First-principles data

GeS2 (#122)
functional: HSE06 hybrid DFT
magnetic moment: 0.00 Bohr magnetons per atom

Sc2CHF (P3m1)
functional: r2SCAN+D4
calculated electronic band gap: 1.34 eV